DFT results

[r²SCAN+rVV10] lone Ag ad-atom on Nb(110): distance to the nearest Nb atom (at the easiest hop's saddle) = 2.74 Å, height above the clean surface's outermost atom (at the easiest hop's saddle) = 2.24 Å, Bader charge (at the easiest hop's saddle) = -0.41 e, magnitude of its Hirshfeld spin moment (at the easiest hop's saddle) = 0.00 μB